Computed values

r2SCAN meta-GGA run on La6P2Se3Si (space group C2/m, No. 12), neutral H in an interstitial position, cell size N_atoms = 36 finished: largest shift of a host atom = 0.090 Å
r2SCAN meta-GGA run on ordered Sc5Sb1.5As1.5 (space group P-62m, No. 189), neutral Sb self-interstitial, cell size N_atoms = 32 finished: largest shift of a host atom = 3.334 Å